{"compound": "hcp-Ru STGB (20-21)[1-210] with Ge solute", "system": "one solute atom per 0.72 nm²", "method": "r2SCAN", "remark": "not checked against measurements; the host has moments that may be an artifact", "free-surface segregation energy, ΔE_seg^FS, relative to substitutional solute in bulk Ru, for the lowest-energy site on either fracture surface (negative = segregation favored) [eV]": -2.07}
{"compound": "Ga at the coincidence boundary between Ru (0001) and trigonal α-quartz SiO2 (0001) terminated by O", "system": "one solute atom per 0.82 nm², matched at 13:4 surface cells, rotated by 13.9°, SiO2 strained by -0.9% and -0.9%", "method": "r2SCAN", "remark": "not checked against measurements; an idealized interface, with no sites tried inside the SiO2; the fracture surfaces are metastable; the bare oxygen-rich face may have a lower form", "E_seg^FS, solute from a bulk substitutional site in Ru to the Ru fracture surface (negative = binding) [eV]": -1.46}